Simulation summary

| formula | space group | system | functional | computed band-gap energy [eV] | experiment |
|---|---|---|---|---|---|
| KSnAs | - | (10-10) surface slab, about 7 Å thick, with Bi for the outermost As | r2SCAN | 0.00 | - |
| LiGaO₂ (lithium metagallate) | I4₁/amd | (0 0 1) slab, 4.3 Å film | r2SCAN | 1.50 | bulk LiGaO2 (orthorhombic, Pna21): band gap 5.6 eV |
| Al₃AsSb₂ (0 1 0) | Imm2 | 19.1 Å film | r2SCAN | 0.91 | - |
| Ga₃Al₂P₅ (0 1 0) | Cm | 7.7 Å film | HSE06@PBE | 2.03 | - |
| CaZn₃F₈ | Pm-3m | - | revPBE | 4.02 | - |
| ferroelectric lithium metaniobate | - | - | GW (G₀W₀@PBEsol) | 5.07 | band gap 4.0 eV (approximate) |
| MgZnO₂ | R3m | - | r2SCAN | 1.99 | Mg0.5Zn0.5O (alloy): band gap 4.5 eV (film) |
| BAlAsSb (11-20) | R3m | 7.8 Å film | PBE | 0.63 | - |